* Fm-3m Ir(111) on P63/mmc Ta2GaC(0001): r²SCAN+rVV10 interface separation energy 6.62 J m-2, shortest interfacial contact distance 2.51 Å, ΔΦ (film relative to the substrate) 0.563 eV
* ZnTe(111)B/rhombohedral Al2O3(0001) junction, coincidence cell 2: r²SCAN+rVV10 interface separation energy 1.08 J m-2, shortest interfacial contact distance 1.99 Å, interface dipole 0.570 eV
* Sr2NBr(10-14)/tetragonal BaTiO3(210) junction: r²SCAN+rVV10 interface separation energy 2.19 J m-2, shortest interfacial contact distance 1.86 Å, interface dipole -1.33 eV
* Fm-3m Pd(111) on Pnma Pd3B(010): r²SCAN+rVV10 interface separation energy 2.98 J m-2, shortest interfacial contact distance 2.61 Å, ΔΦ (film relative to the substrate) 0.932 eV
* Au(111)/GeSe(100) junction: r²SCAN+rVV10 (remark: this method failed a lab check: work of separation) interface separation energy 0.958 J m-2
* hexagonal BN(0001)/cubic GeTe(111) junction, coincidence cell 2: r²SCAN+rVV10 interface separation energy 0.268 J m-2, shortest interfacial contact distance 3.36 Å, interface dipole -0.199 eV
* Au(111)/SrS(100) junction: r²SCAN+rVV10 (remark: this method failed a lab check: work of separation) interface separation energy 0.878 J m-2
* P42/mnm IrO2(110) on I41/amd Mo2N(001): r²SCAN+rVV10 interface separation energy 3.92 J m-2, shortest interfacial contact distance 1.91 Å, ΔΦ (film relative to the substrate) 2.47 eV
* rhombohedral CuAlO2(01-12)/Cs2O(10-14) junction: r²SCAN+rVV10 interface separation energy 0.883 J m-2, shortest interfacial contact distance 1.76 Å, interface dipole 2.89 eV
* TiO2(101) (I41/amd)/K2PtS2(001) junction: r²SCAN+rVV10 interface separation energy 0.493 J m-2, shortest interfacial contact distance 2.65 Å, interface dipole 2.73 eV
* Hf(10-10)/AlN(10-10) junction: r²SCAN+rVV10 (remark: this method failed a lab check: work of separation) interface separation energy 4.06 J m-2
* Fm-3m CeO2(111) on I4/mmm Bi2O2Se(101): r²SCAN+rVV10 interface separation energy 0.410 J m-2, shortest interfacial contact distance 2.56 Å, interface dipole 0.0650 eV
* Fm-3m TaN(100) on P-3m1 Er2O2Se(01-11): r²SCAN+rVV10 (remark: this method failed a lab check: work of separation) interface separation energy 1.30 J m-2
* R-3c Al2O3(0001) on R3m MoS2(0001): r²SCAN+rVV10 interface separation energy 0.433 J m-2, shortest interfacial contact distance 2.78 Å, interface dipole 0.664 eV
* CaI2(0001)/Sr2PdO3(001) junction: r²SCAN+rVV10 interface separation energy 0.255 J m-2, shortest interfacial contact distance 3.50 Å, interface dipole 0.0213 eV
* RbBr(100)/MgTe2(100) junction: r²SCAN+rVV10 interface separation energy 0.231 J m-2, shortest interfacial contact distance 3.60 Å, interface dipole -0.796 eV
* PrCd(100)/AlN(10-10) junction, coincidence cell 4: r²SCAN+rVV10 (remark: this method failed a lab check: work of separation) interface separation energy 2.08 J m-2
* Fm-3m Pt(111) on P42/mnm ZnF2(101): r²SCAN+rVV10 (remark: this method failed a lab check: work of separation) interface separation energy 0.803 J m-2
* PbS(100)/ScVO4(110) junction: r²SCAN+rVV10 interface separation energy 0.336 J m-2, shortest interfacial contact distance 2.81 Å, interface dipole -0.666 eV
* Ca2Sn(001)/SrO(100) junction: r²SCAN+rVV10 interface separation energy 0.628 J m-2, shortest interfacial contact distance 2.36 Å, interface dipole 2.18 eV
* Sc(0001) coating on LiF(110): r²SCAN+rVV10 (remark: this method failed a lab check: a work of adhesion's change between two substrates) work of interfacial separation per unit area 0.870 J m-2, Wad (capped at 2γ_metal) 0.874 J m-2, wetting angle 115 °
* AlAs(100)/CaS(100) junction: r²SCAN+rVV10 interface separation energy 0.947 J m-2, shortest interfacial contact distance 2.38 Å, interface dipole 1.99 eV
* Pnma YF3(010) on P63/mmc BN(0001): r²SCAN+rVV10 interface separation energy 0.268 J m-2, shortest interfacial contact distance 2.82 Å, interface dipole 0.148 eV
* K(100)/MgO(100) junction: r²SCAN+rVV10 (remark: this method failed a lab check: work of separation) interface separation energy 0.200 J m-2
* GaF3(10-14)/AlInAs2(112) [zincblende (110)] junction: r²SCAN+rVV10 interface separation energy 1.12 J m-2, shortest interfacial contact distance 1.76 Å, interface dipole 2.24 eV
* NaCl(110)/LaFeO3(100) junction: r²SCAN+rVV10 interface separation energy 0.886 J m-2, shortest interfacial contact distance 2.38 Å, interface dipole -0.0282 eV
* Sn(100) coating on ThO2(111): r²SCAN+rVV10 (remark: this method failed a lab check: a work of adhesion's change between two substrates) work of interfacial separation per unit area 0.540 J m-2, Wad (capped at 2γ_metal) 0.539 J m-2, wetting angle 95.3 °
* K2SiF6(110)/CdF2(110) junction, coincidence cell 2: r²SCAN+rVV10 interface separation energy 0.576 J m-2, shortest interfacial contact distance 2.30 Å, interface dipole 0.536 eV
* R-3c LaCuO3(10-14) on P63/mcm Zr5Si3(10-10): r²SCAN+rVV10 interface separation energy 5.07 J m-2, shortest interfacial contact distance 1.72 Å, ΔΦ (film relative to the substrate) 1.96 eV
* Mg(0001)/PdGa(100) junction: r²SCAN+rVV10 interface separation energy 1.88 J m-2, shortest interfacial contact distance 2.52 Å, ΔΦ (film relative to the substrate) -0.704 eV
* Fm-3m Na2O(111) on Fm-3m BaO(100): r²SCAN+rVV10 interface separation energy 0.379 J m-2, shortest interfacial contact distance 2.40 Å, interface dipole -0.341 eV
* GaAs(111)B/Th3N4(0001) junction: r²SCAN+rVV10 interface separation energy 1.19 J m-2, shortest interfacial contact distance 1.85 Å, interface dipole 0.696 eV